Simulation summary

| crystal | system | functional | remark | decadic logarithm of the uptake rate ratio r(Mo(110))/r(SiOCH) at 250 °C | decadic logarithm of the uptake rate ratio r(Mo(110))/r(SiOCH) at 400 °C | decadic logarithm of the uptake rate ratio r(Mo(110))/r(SiOCH) at 550 °C |
|---|---|---|---|---|---|---|
| bare Mo(110) vs. methylated a-SiO2 as a SiOCH model (2.8 nm⁻² Si-CH3, 1.4 nm⁻² OH) | initial uptake of MoO2Cl2 after the inhibitor bis(dimethylamino)dimethylsilane (100 Pa; a full layer wherever it stays), gas-phase precursor at a pressure of 10 Pa | transition-state theory on r2SCAN+rVV10 (no better than guessing on published processes) | this method missed its lab check on sticking probabilities; first steps on ideal surfaces, not a film's selectivity; one patch of a glass that a learned potential made; the slab may have a lower form; this approach missed its lab check on selectivity; uptake on Mo(110) is rough | 10.1 | 8.8 | 7.9 |